DFT results

PBEsol run on α-cristobalite SiO₂(101) surface with 4.9 single silanol groups per nm², band of the Hf-O stretch of O bonded to Hf and Zn (mixed with the motion of the slab's own bonds; one mode per cell) at the reacting site after the step Hf-O-H* + ZnEt2 → Hf-O-ZnEt* + C2H6 (earlier: HfCl4 binds at O-H and loses Cl as HCl, then H2O replaces the grafted group's Cl with OH, releasing HCl (three times)), supercell cross-section 1.6 nm² (remark: another conformer than in r2SCAN+rVV10; the product may have lower forms) finished: average length of the stretching bonds = 1.983 Å